Computed values

One Ar atom in amorphous GeSe (at one cell's bottleneck, in a ring of 11 Ge and 5 Se atoms, centred 1.83 Å from the nearest atom of the undisturbed glass, closest contact Ar to Se 3.00 Å, at the transition state) was studied in r2SCAN+rVV10 (remark: a learned potential made the glass; the top is approximate, as no saddle converged), where its q_Bader(Ar) equals -0.05 e, its max. glass-atom displacement equals 1.41 Å and its distortion energy of the glass matrix equals 1.12 eV.